Task: estimate the PBEsol result for lanthanum disilicate in C2/m (under an applied pressure of 10 GPa).
Answer: median optical transition energy 10.25 eV

Task: estimate the DD-RSH-CAM result for α-carbon monoxide (-2.4% uniaxial strain parallel to [001]).
Answer: median optical transition energy 18.73 eV